With vdW-DF2, we obtain for Sc₃Al₂GaN₆ [P3m1] a me* of 0.30 m₀.